Computed values

Crystal, Symmetry, Functional, Mean distance d_avg of the 6 nearest atoms from the In site [Å]
InGa2AlO6, Cm, PBEsol, 2.183
InSbSeTe2, No. 11, PBE+D3(BJ), 2.898
yttrium indium gallium nitride (YInGa2N4), No. 8, PBE, 2.339
yttrium indium aluminum nitride (Y3In2Al3N8), No. 8, PBEsol, 2.333